{"compound": "ordered In₀.₂₅Ga₀.₇₅P₀.₇₅As₀.₂₅", "space_group": "P3m1, No. 156", "system": "neutral P_As, 32-atom cell", "method": "DFT (PBE)", "mean radial displacement of the defect's first coordination shell (positive outward) [Å]": -0.059, "maximum change in position of a host atom [Å]": 0.070}
{"compound": "AgLiCl2", "space_group": "R-3m", "system": "(10-10) surface, 6.5 Å film", "method": "HSE06@PBE", "electron affinity χ [eV]": 4.3}
{"compound": "NiNbO4", "space_group": "P2/c", "system": "(001) surface, 7.5 Å film", "method": "r²SCAN+rVV10", "electron affinity χ [eV]": 6.9}
{"compound": "bcc chromium metal", "method": "DFT (PBEsol)", "electronic DOS in a window of about ±0.2 eV centered on the Fermi energy [states/eV per atom]": 0.677, "average Fermi velocity [10⁵ m/s]": 5.418}
{"compound": "Ga", "space_group": "Cmce", "system": "(010) surface, 7.6 Å film", "method": "DFT (LDA)", "work function Φ [eV]": 4.5, "experimental value": "Ga (orthorhombic, Cmce): work function = 4.2 eV"}
{"compound": "MnP (manganese phosphide)", "space_group": "Pnma, No. 62", "system": "(100) slab, 10.3 Å film", "method": "DFT (PBEsol)", "magnetic moment [μ_B/atom]": 0.8}
{"compound": "Ta8CoNi3", "space_group": "P422", "method": "PET-OMat-S (machine-learned potential)", "enthalpy of formation [eV per atom]": -0.2}
{"compound": "La2AgCuSi2", "space_group": "P-6m2", "system": "(11-20) surface, 8.5 Å film", "method": "PBE+D3", "electronic DOS in a window of about ±0.2 eV centered on the Fermi energy [states/eV per atom]": 0.599}